Calculated properties

DFT (r2SCAN) predicts that Al2MgB6 (No. 191) has a formation energy of -0.14 eV/atom.
DFT (LDA) predicts that Si4C3Ge (No. 31) (remark: doubtful: it includes the strain energy of another functional's geometry) has a formation energy of 0.12 eV/atom.
PET-OMat-S (machine-learned potential) gives Zr3Ta3Ir2 (R32) a formation energy of -0.42 eV/atom.
DFT (LDA) predicts that Ir2Cu2S5O (P1) (remark: doubtful: it includes the strain energy of another functional's geometry) has a formation energy of -0.46 eV/atom.